According to r2SCAN, Bi-doped ZnO (P63mc, 1.39% of Zn sites substituted, 5.9×10²⁰ cm⁻³) (periodic array of neutral dopants, at the undoped r2SCAN lattice, no spin-orbit coupling) (remark: the same calculation in HSE06 missed its lab check) has a calculated electron-induced band gap change in the pristine host (jellium model, equal carrier density) of -0.012 eV, an absorption-edge blueshift for the pristine host with as many added electrons and a uniform compensating background of 0.947 eV, an optical mass of the pristine host at the same free-electron density with compensating jellium of 0.395 m₀ and a bare plasma frequency ω_p of the dopant-free host with equally many electrons in jellium of 1.43 eV.
At the harmonic transition-state theory on RPBE//rev-vdW-DF2 level, loss of CO from adsorbed Ru(CO)4, giving Ru(CO)3* and CO*, on Al-terminated RuAl(100) already carrying 1.9 CH3CH(CH2)CH3 per nm² (1.07 nm² cell) (remark: may be too fast, as any rise to the separated fragments isn't counted) shows a common logarithm of the reaction probability per surface collision from the gas phase at 300 °C, layer blocking not included of 0.0.
At the B3LYP-D4/C-PCM level, the aqueous cleavage of the Ge-H bond of Ge(GeH3)(SiH3)2-H (a cluster model of SiGe) by water (3 further explicit waters, in pure water, direct path with no adduct) (remark: this method missed its lab check; ωB97M-V's barriers for Ge and SiGe are far above those from measured etch rates) shows a ΔG at 25 °C from the lower to the upper of the two points defining the ωB97M-V barrier of 195.5 kJ mol⁻¹.
At the G0W0@ωB97X-D3(BJ)//ωB97X-D3(BJ) level, gaseous RhCp(N2) (name: (cyclopentadienyl)(dinitrogen)rhodium) (remark: not checked against measurements; a ground state's spin is unsure) shows an ionization energy of occupied level 7, counted from the highest, degenerate levels grouped of 9.3 eV, an ionization energy of occupied level 8, counted from the highest, degenerate levels grouped of 10.2 eV, an ionization energy of occupied level 9, counted from the highest, degenerate levels grouped of 10.5 eV, an ionization energy of occupied level 10, counted from the highest, degenerate levels grouped of 12.9 eV, an ionization energy of occupied level 11, counted from the highest, degenerate levels grouped of 13.1 eV and an ionization energy of occupied level 12, counted from the highest, degenerate levels grouped of 13.2 eV.
According to HSE06 ΔSCF on r²SCAN+rVV10 geometries, a surface O atom (bonded to H and Hf, and to Si of the adsorbate; accepting an H bond from O; level with the adsorbate-free surface's top heavy atom) beside intact adsorbed SiH3(NEt2) on hydroxylated monoclinic HfO2(-111), with 2.3 terminal OH and 2.3 bridging OH per nm² (coverage 0.76 per nm²) (remark: its lab check passed, but had no case like this) has an O 1s binding energy (referenced to the vacuum level of the adsorbate-free surface, calibrated to one measured line) of 537.63 eV and an E_B(O 1s) − E_B(substrate O 1s) of 2.44 eV.
According to r2SCAN, interstitial Zn near the interface of amorphous HfO2 on amorphous InGaZn4O7 (7.1 Å into the amorphous InGaZn4O7 from interface 2, bonded to 4 O + 1 Zn at charge +2) (remark: one site in one model; shallow levels aren't counted) has a charge state stable throughout the band gap of amorphous InGaZn4O7 of 2 e.
At the RPBE//r²SCAN+rVV10 level, the etch step *TaF + *F → TaF2(g) (the Ta is an adatom, and takes F from the terrace) on Ta(110) with a terrace F density of 0.8 per nm² (1.23 nm² cell) (remark: not checked against measurements; its electronic state is in doubt; the open-shell product is less sure) shows a reaction energy to the separated products of 3.79 eV.
According to HSE06, Cr-substituted wurtzite GaN (25% cation-site substitution) (stress-free, one quasi-random Ga36Cr12N48 cell) (remark: this method missed its lab check; an electronic state is unsure) has a calculated band gap E_g (counting any defect levels) of 1.07 eV.
According to DD-PBE0 on HSE06 geometries, Be on Si's site next to Ga on Si's site in 4H-SiC in P63mc (4H polytype, charge 0, spin 1/2, on the hexagonal site of Si and the hexagonal site of Si, about C1 symmetry, nucleus: Ga with 4 C at 1.97 to 2.09 Å, part of the defect, 3.57 Å from the atom with the most spin) (remark: not fully relaxed; probably depends on the cell's size; the isotropic part lacks core polarization) has a ⁶⁹Ga isotropic hyperfine coupling of -32.7 MHz and a ⁶⁹Ga anisotropic hyperfine parameter b (A∥ = a + 2b) of 5.17 MHz.
At the r²SCAN on r²SCAN+rVV10 geometries level, an N atom (in C9H24N3Zr; bonded to 2 C and Zr; one of 3 alike) of the adsorbed product of the step N-H* + Zr(NEtMe)4 → N-Zr(NEtMe)3* + HNEtMe on β-Si3N4(0001) with 6.0 NH2 and 6.0 NH per nm² (coverage 0.67 per nm²) (remark: the product may have lower forms) shows a net Bader charge of the nitrogen atom in the ground state of -1.30 e, a QTAIM charge of N in the presence of the core hole, including the hole's charge of -1.21 e, an adsorbate's uptake of Bader electrons in response to core ionisation (overstates the charge transfer) of 0.16 and an initial-state N 1s CLS range over like atoms (max − min) of 0.28 eV.
According to r2SCAN, an In atom (bonded to 5 O; to 6 O without the defect; 2.34 Å from the defect) at an O vacancy (charge +2; the missing O was bonded to 4 In; nearest metals In at 2.3 Å, In at 2.4 Å, In at 2.6 Å, In at 2.7 Å and Ga at 3.3 Å) in amorphous multicomponent oxide with In, Ga and Zn cations in a mole ratio of 3:2:1 (remark: such values missed their lab check, which had only other elements; a learned potential made the glass; the structure isn't a minimum in HSE06) has a ¹¹⁵In C_Q of 74 MHz and an electric field gradient asymmetry parameter of 0.78.
At the HSE06 level, a Zn–Al defect pair (Zn(Ga)–Al(Ga)) in β-Ga2O3 in #12 (charge 0, spin 1/2, on the Ga site with 4 O at a mean 1.84 Å and the Ga site with 6 O at a mean 2.00 Å, about C1 symmetry) shows an integrated spin density summed over all Al sites of -0.01 electrons, an integrated spin density summed over all Ga sites of -0.02 electrons, an integrated spin density summed over all O sites of 1.02 electrons and an integrated spin density summed over all Zn sites of 0.00 electrons.
According to r²SCAN+rVV10, one He atom on free-standing graphene with a trivacancy (at the transition state for passing through) (remark: the spin state depends on the k-mesh) has a total m_spin of 0.00 μB, a size of the largest atomic magnetic moment antiparallel to the main moment, integrated over its PAW sphere of 0.13 μB and a max. local moment magnitude (PAW sphere) of 0.62 μB.
At the r²SCAN on HSE06 geometries level, vanadium (V, which isn't a vacancy) on Al's site in α-Al2O3 in R-3c (charge +1, spin 1/2, about C1 symmetry, nucleus: O with 3 Al at 1.87 to 2.01 Å and 1 V at 1.88 Å, 1.88 Å from the atom with the most spin) shows an electric quadrupole interaction constant eQV_zz/h of O-17 of -1.79 MHz and an atomic spin population (Voronoi partitioning) of 0.022 electrons.
According to HSE06 on r²SCAN geometries, an In atom (with a share of the trapped electrons; neighbours O at 2.14, 2.16 and 2.16 Å; H at 2.01 Å; nearest metal Zn at 2.76 Å; 1.71 Å from the defect) at an O vacancy holding one H (charge -1; as H on metal; the missing O was bonded to 4 In; nearest metals In at 1.7 Å, In at 2.4 Å, In at 2.5 Å, In at 2.5 Å and Zn at 2.8 Å) in amorphous indium zinc oxide with an atomic In:Zn ratio of 2:1 (remark: such values missed their lab check, which had only other elements; a learned potential made the glass; it may ionize in a larger cell; metals trap two of the electrons, and in HSE06 such forms are almost never as stable as charge +1; includes a lasting rearrangement of the glass; the sign means little, as η is near 1) has a ¹¹⁵In C_Q of -212 MHz and an electric field gradient asymmetry parameter of 0.94.
At the CCSD(T)//ωB97X-D3(BJ) level, the gas-phase dissociative ionization e⁻ + PdCpF → PdF + Cp⁺ + 2 e⁻ (remark: not checked against measurements; a ground state's spin is unsure) shows a thermodynamic threshold energy at 0 K of 10.85 eV.
According to r²SCAN+rVV10//rev-vdW-DF2, the RhCp-covered Rh (100) surface (1.82 nm² cell) (remark: not checked against measurements; lies above a mixture of thinner and denser layers in rev-vdW-DF2) has a mean reaction energy per adsorbate for forming the adlayer from Rh(s), CH4(g) and H2(g), at 2.2 nm⁻² of 4.98 eV.
At the rev-vdW-DF2 on r²SCAN+rVV10 geometries level, one Ne atom in non-crystalline Ta2O5 (remark: not checked against measurements; a learned potential made the glass; in some cells the top is approximate, as no saddle converged, or the barrier is only a lower bound for its path) shows a median permeation barrier over 5 cells (highest point on the lowest-barrier path through the glass, relative to the free gas) of 1.58 eV and a median diffusion barrier over 5 cells (highest point on the lowest-barrier path through the glass, relative to the lowest-energy site) of 1.58 eV.
At the r²SCAN+rVV10 on rev-vdW-DF2 geometries level, an ordered monolayer of the alcohol C4H10O (R-OH → RO* + ½ H2, R = butyl) on clean Ni(111) (5.5 molecules per nm², 2 per cell) (remark: not checked against measurements; uncertain by about 0.2 μB) shows an adsorbate-induced shift in the spin moment of the FM slab of -0.1 μB per molecule.
According to r²SCAN ΔSCF on r²SCAN+rVV10 geometries, a C atom (bonded to O and Mo; one of 4 alike) of intact adsorbed Mo(CO)6 on bare h-La2O3(0001) (coverage 0.83 per nm²) (remark: not checked against measurements; a bond of the surface opens; a little less sure, as it converged slowly) has a C 1s XPS chemical shift vs. C bonded to O and Mo in gaseous molybdenum hexacarbonyl of -2.29 eV and a final-state (screening) part of the C 1s shift (relative to C bonded to O and Mo in gaseous hexacarbonylmolybdenum) of -1.30 eV.
At the r2SCAN level, Bi diffusion via vacancies in cubic Mo in #229 (on Mo's site, paired with a vacancy of Mo) (remark: this method missed its lab check on differences between solutes) shows an E_a for diffusion, equilibrium c_v of 4.03 eV and a Q at fixed vacancy concentration of 0.92 eV.
According to transition-state theory on PBEsol, isolated In(ads) at step B (triangular microfacet) of Pt(111) (remark: the same calculation in r2SCAN+rVV10 missed its lab check on barriers) has a step-edge diffusion hop rate per path along the lower side of the step at 25 °C of 1.6e+07 s⁻¹, a step-edge diffusion hop rate per path along the lower side of the step at 100 °C of 1.6e+08 s⁻¹, a step-edge diffusion hop rate per path along the lower side of the step at 250 °C of 2.2e+09 s⁻¹ and a step-edge diffusion hop rate per path along the lower side of the step at 400 °C of 9.6e+09 s⁻¹.
According to detailed balance with unit sticking on rev-vdW-DF2, CHCCCH adsorbed on the Ir(100) surface (remark: this method missed its lab check on binding energies) has a log₁₀ of the desorption rate coefficient in s⁻¹ at 200 °C of -36.4, a log₁₀ of the desorption rate coefficient in s⁻¹ at 300 °C of -26.8 and a log₁₀ of the desorption rate coefficient in s⁻¹ at 400 °C of -20.1.
At the r²SCAN+rVV10 level, the band of the rock of CH3 bonded to C (mixed with the rock of CH3 bonded to N; rock of CH2 bonded to C and N; the higher in wavenumber of 2 such; one mode per cell) at the reacting site after the step O-H* + (O)2Hf(NEtMe)2* → (O)3Hf(NEtMe)* + HNEtMe (earlier: Hf(NEtMe)4 binds at O-H and loses NEtMe as HNEtMe, then the grafted group loses NEtMe as HNEtMe to another O-H) on amorphous SiO2 with 4.1 OH per nm² (1.5 nm² cell) (remark: not checked against measurements; one small patch, and a learned potential made the glass; the product may have lower forms) shows an integrated IR absorption intensity per cell, polarised along the surface normal of 14 km/mol.